## the gas-phase protolysis PtF6 + HN(CH3)2 → Pt(N(CH3)2)F5 + HF
ωB97X-D3(BJ) results
Pt–F interatomic distance for the bond that reacts in the first reactant: 1.82 Å
Pt-F Mayer BO (reacting bond, reactant 1): 0.93
net charge on the Pt atom in reactant 1 by Hirshfeld partitioning: 1.05 e
second reactant's reacting H–N bond length: 1.01 Å
second-reactant Mayer bond order for the H–N bond that undergoes reaction: 0.98

## the transition state of the gas-phase protolysis PtF6 + HN(CH3)2 → Pt(N(CH3)2)F5 + HF, singlet path
ωB97X-D3(BJ) results
remark: spin-contaminated
distance between the Pt and F atoms of the bond being broken: 2.64 Å
Pt-F Mayer bond order (breaking bond): 0.17
distance between the H and N atoms of the bond being broken: 1.57 Å
H-N Mayer bond order (breaking bond): 0.13
incipient Pt–N bond distance: 2.71 Å
Pt–N Mayer bond order (forming bond): 0.18

## product adduct in the gas-phase ligand-exchange reaction of PtH$_3$F$_3$ with AlH$_3$ to give PtH$_4$F$_2$ and AlH$_2$F, triplet electronic state
ωB97X-D3(BJ) results
distance between the Pt and F atoms whose bond is broken in the reaction: 3.95 Å
Mayer bond order of the Pt–F bond broken in the reaction: 0.00
distance between the Al and H atoms whose bond is broken in the reaction: 3.86 Å
Mayer bond order of the Al–H bond broken in the reaction: 0.00
Pt–H distance (bond formed in the reaction): 1.60 Å
MBO of the Pt–H bond that forms in the reaction: 0.79